DFT results

| crystal | symmetry | functional | result |
|---|---|---|---|
| BaZnCo2F8 | P-1, #2 | r2SCAN+U | second-order elastic constant C45 6.2 GPa; second-order elastic constant C46 2.3 GPa; second-order elastic constant C56 6.4 GPa |
| Ta5GaGe2 | I4/mcm, #140 | DFT (r2SCAN) | second-order elastic constant C11 404 GPa; second-order elastic constant C12 105 GPa; second-order elastic constant C13 134 GPa; second-order elastic constant C33 347 GPa; second-order elastic constant C44 122 GPa; second-order elastic constant C66 126 GPa |
| YFeAl11 | C2/m | DFT (r2SCAN) | second-order elastic constant C46 -8.4 GPa |
| Ca2YSnO | P4/mmm, #123 | DFT (r2SCAN) | second-order elastic constant C11 123 GPa; second-order elastic constant C12 35.4 GPa; second-order elastic constant C13 42.8 GPa; second-order elastic constant C33 145 GPa; second-order elastic constant C44 54.2 GPa; second-order elastic constant C66 49.2 GPa |
| La4Ti3O12 | R-3, #148 | DFT (r2SCAN) | second-order elastic constant C11 306 GPa; second-order elastic constant C12 119 GPa; second-order elastic constant C13 98.2 GPa; second-order elastic constant C33 249 GPa; second-order elastic constant C44 65.3 GPa; second-order elastic constant C14 19.0 GPa |
| Mg8Ru | I4/mmm | DFT (r2SCAN) | second-order elastic constant C11 65.1 GPa; second-order elastic constant C12 29.3 GPa; second-order elastic constant C13 42.6 GPa; second-order elastic constant C33 80.7 GPa; second-order elastic constant C44 58.9 GPa; second-order elastic constant C66 48.3 GPa |
| alluaudite-like NaCo3(HPO4)2(PO4) | - | r2SCAN+U | second-order elastic constant C46 10.8 GPa |
| LaCu2Al3 | P6/mmm, #191 | DFT (r2SCAN) | second-order elastic constant C11 169 GPa; second-order elastic constant C12 56.2 GPa; second-order elastic constant C13 62.8 GPa; second-order elastic constant C33 187 GPa; second-order elastic constant C44 79.2 GPa |
| CoV5O12 | P1, #1 | r2SCAN+U | second-order elastic constant C24 5.7 GPa; second-order elastic constant C25 -6.5 GPa; second-order elastic constant C26 9.9 GPa; second-order elastic constant C34 6.5 GPa; second-order elastic constant C35 10.4 GPa; second-order elastic constant C36 -4.7 GPa |
| Nb8Ga | Fmmm, #69 | DFT (r2SCAN) | second-order elastic constant C44 53.7 GPa; second-order elastic constant C55 36.5 GPa; second-order elastic constant C66 53.7 GPa |
| Ga2MoO4(SeO3)2 | Pnma, #62 | DFT (r2SCAN) | second-order elastic constant C11 61.3 GPa; second-order elastic constant C12 28.2 GPa; second-order elastic constant C13 26.8 GPa; second-order elastic constant C22 127 GPa; second-order elastic constant C23 32.9 GPa; second-order elastic constant C33 63.9 GPa |
| HfZrInC | P-6m2, #187 | DFT (r2SCAN) | second-order elastic constant C11 279 GPa; second-order elastic constant C12 67.1 GPa; second-order elastic constant C13 64.1 GPa; second-order elastic constant C33 247 GPa; second-order elastic constant C44 84.3 GPa |
| C24H28Nd2O26 | P-1, #2 | r2SCAN+rVV10 | second-order elastic constant C45 -11.3 GPa; second-order elastic constant C46 -1.0 GPa; second-order elastic constant C56 -2.4 GPa |
| Mn2Pd6Pt | C2/m, #12 | DFT (r2SCAN) | second-order elastic constant C11 210 GPa; second-order elastic constant C12 160 GPa; second-order elastic constant C13 144 GPa; second-order elastic constant C22 209 GPa; second-order elastic constant C23 145 GPa; second-order elastic constant C33 214 GPa |
| LaZn12 | I4/mmm, #139 | DFT (r2SCAN) | second-order elastic constant C11 193 GPa; second-order elastic constant C12 28.4 GPa; second-order elastic constant C13 53.5 GPa; second-order elastic constant C33 145 GPa; second-order elastic constant C44 58.5 GPa; second-order elastic constant C66 53.3 GPa |
| TiPdAs | P-62m, #189 | DFT (r2SCAN) | second-order elastic constant C11 236 GPa; second-order elastic constant C12 116 GPa; second-order elastic constant C13 111 GPa; second-order elastic constant C33 211 GPa; second-order elastic constant C44 72.9 GPa |
| C8H12Br2O | P-1, #2 | r2SCAN+rVV10 | second-order elastic constant C24 1.1 GPa; second-order elastic constant C25 -0.6 GPa; second-order elastic constant C26 0.7 GPa; second-order elastic constant C34 0.2 GPa; second-order elastic constant C35 -1.3 GPa; second-order elastic constant C36 0.9 GPa |
| Sc3S4 | C2/m, #12 | DFT (r2SCAN) | second-order elastic constant C46 -5.9 GPa |
| BaC2O4·H2O | C2/m, #12 | DFT (r2SCAN) | second-order elastic constant C11 76.1 GPa; second-order elastic constant C12 25.1 GPa; second-order elastic constant C13 31.6 GPa; second-order elastic constant C22 129 GPa; second-order elastic constant C23 23.5 GPa; second-order elastic constant C33 65.9 GPa |
| Ba2ZnSn | P21/m | DFT (r2SCAN) | second-order elastic constant C46 -2.7 GPa |
| KFe3(SeO4)2(OH)6 | R-3m | r2SCAN+U | second-order elastic constant C11 141 GPa; second-order elastic constant C12 42.0 GPa; second-order elastic constant C13 26.4 GPa; second-order elastic constant C33 60.4 GPa; second-order elastic constant C44 33.7 GPa; second-order elastic constant C14 -0.9 GPa |
| Zr3Ti2Zn3 | Immm | DFT (r2SCAN) | second-order elastic constant C44 19.7 GPa; second-order elastic constant C55 69.6 GPa; second-order elastic constant C66 70.1 GPa |
| Zr6SnSb2 | P-62m, #189 | DFT (r2SCAN) | second-order elastic constant C11 191 GPa; second-order elastic constant C12 93.8 GPa; second-order elastic constant C13 79.8 GPa; second-order elastic constant C33 162 GPa; second-order elastic constant C44 57.8 GPa |
| ScMgAu2Ga2 | P-3m1 | DFT (r2SCAN) | second-order elastic constant C11 207 GPa; second-order elastic constant C12 94.9 GPa; second-order elastic constant C13 42.6 GPa; second-order elastic constant C33 113 GPa; second-order elastic constant C44 22.6 GPa; second-order elastic constant C14 -4.0 GPa |
| Y6Zn5Ga | Cmmm, #65 | DFT (r2SCAN) | second-order elastic constant C44 52.1 GPa; second-order elastic constant C55 53.0 GPa; second-order elastic constant C66 27.0 GPa |
| Ba2BiNbO6 | C2/m, #12 | DFT (r2SCAN) | second-order elastic constant C44 27.0 GPa; second-order elastic constant C55 67.1 GPa; second-order elastic constant C66 29.7 GPa; second-order elastic constant C15 7.9 GPa; second-order elastic constant C25 -15.4 GPa; second-order elastic constant C35 -12.1 GPa |
| Co2Ni2Ir5 | C2/m, #12 | DFT (r2SCAN) | second-order elastic constant C44 183 GPa; second-order elastic constant C55 187 GPa; second-order elastic constant C66 183 GPa; second-order elastic constant C15 7.1 GPa; second-order elastic constant C25 -7.3 GPa; second-order elastic constant C35 5.2 GPa |
| C2H6N8O5 | P-1, #2 | r2SCAN+rVV10 | second-order elastic constant C45 -2.3 GPa; second-order elastic constant C46 -0.2 GPa; second-order elastic constant C56 0.1 GPa |
| Sr2PdSn | Amm2, #38 | DFT (r2SCAN) | second-order elastic constant C11 39.2 GPa; second-order elastic constant C12 27.9 GPa; second-order elastic constant C13 33.4 GPa; second-order elastic constant C22 52.9 GPa; second-order elastic constant C23 22.9 GPa; second-order elastic constant C33 60.5 GPa |
| YPd2Au6 | C2/m, #12 | DFT (r2SCAN) | second-order elastic constant C46 -2.7 GPa |
| C3H4N3ORbS3 | P-1, #2 | r2SCAN+rVV10 | second-order elastic constant C11 21.0 GPa; second-order elastic constant C12 12.7 GPa; second-order elastic constant C13 12.0 GPa; second-order elastic constant C22 51.7 GPa; second-order elastic constant C23 13.1 GPa; second-order elastic constant C33 38.3 GPa |
| H2BOF3 | P2_1/c, #14 | r2SCAN+rVV10 | second-order elastic constant C44 15.9 GPa; second-order elastic constant C55 19.6 GPa; second-order elastic constant C66 17.9 GPa; second-order elastic constant C15 7.4 GPa; second-order elastic constant C25 -1.5 GPa; second-order elastic constant C35 6.7 GPa |